First-principles data

We ran r²SCAN + SOC on conduction electrons in tetragonal Rb3PdF5 [P4/mbm] (remark: The electrons are so heavy that they may hop rather than move in bands, which the calculation assumes) and found that its S at carrier concentration 1e+18 cm⁻³ and T = 900 K is -803 μV/K, its S at carrier concentration 1e+19 cm⁻³ and T = 900 K is -605 μV/K, its S at carrier concentration 1e+20 cm⁻³ and T = 900 K is -406 μV/K and its S at carrier concentration 1e+21 cm⁻³ and T = 900 K is -200 μV/K.
When NbV2C [Cmcm] is calculated with DFT-r2SCAN, the plasma frequency is 4.0 eV, the root-mean-square Fermi velocity is 0.42 ×10⁶ m/s, the Fermi-level density of states g(EF) summed over spin is 0.42 per eV per atom, the dimensionless electron–phonon coupling (EPC) strength λ is 0.24, the transport EPC parameter is 0.26 and the energy below which phonons contribute 50% of the transport coupling constant λtr is 32 meV.
We ran DFT-r2SCAN on monoclinic Na2BaSi2O6 [P2_1] (remark: signs depend on the cell's orientation) and found that its linear electro-optic coefficient r63 is 0.13 pm/V and its linear electro-optic coefficient r41 is -0.03 pm/V.
We ran HSE06 + SOC on conduction electrons in triclinic NbS2Br2 [P-1] and found that its S at carrier concentration 1e+18 cm⁻³ and T = 300 K is -608 μV/K, its S at carrier concentration 1e+19 cm⁻³ and T = 300 K is -410 μV/K, its S at carrier concentration 1e+20 cm⁻³ and T = 300 K is -213 μV/K and its S at carrier concentration 1e+21 cm⁻³ and T = 300 K is -51 μV/K.
When monoclinic Gd2O3 [C2/m] is calculated with DFT-r2SCAN, the √⟨u²⟩ per Cartesian component for Gd at 0 K is 0.031 Å and the √⟨u²⟩ per Cartesian component for O at 0 K is 0.058 Å.
We ran r²SCAN and r²SCAN+rVV10 on orthorhombic BaLaAuTeSe2 [Cmcm] and found that its highest polar longitudinal optical phonon frequency is 181 1/cm.
We ran r²SCAN+rVV10 on monoclinic In2GaF5 [C2/c] and found that its formation enthalpy is -2.38 eV/atom.
We ran DFT-r2SCAN on rhombohedral In3O3N [R-3m] (temperature: 300 K) and found that its frequency ω at which the normalized cumulative κL of 100 nm grains reaches 50% is 76 1/cm and its frequency ω at which the normalized cumulative κL of 100 nm grains reaches 90% is 180 1/cm.